Calculated properties

When Ti2Ac2O7 in Fd-3m, #227 is calculated with r2SCAN+U, the net spin moment is 0.00 μB per atom.

We ran r2SCAN meta-GGA on CuBaLiS2 in Fddd, #70 and found that its volumetric mass density is 4.61 g/cm^3, its energy relative to competing phases is 17 meV atom⁻¹ and its cohesive energy (E_coh) is 4.17 eV atom⁻¹.